orthorhombic MgB₄ (space group Pnma), Pd_Mg, on 1 of 8 sublattice sites by SCAN (remark: doubtful: it includes the strain energy of another functional's geometry) → ΔE_sub 2.0 eV
rhombohedral BaMgCu₂ (space group R3̄m), Pb_Mg, on 1 of 8 sublattice sites by r2SCAN+rVV10 → ΔE_sub -0.4 eV
cubic VIr₃ (space group Pm3̄m), Li_V, on 1 of 8 sublattice sites by PET-OMat-S (machine-learned potential) → ΔE_sub 1.3 eV
triclinic SrPt₂In₂ (space group P1̄), Pb_In (4-fold site), on 1 of 12 sublattice sites by SG4 (remark: doubtful: it includes the strain energy of another functional's geometry) → ΔE_sub 0.5 eV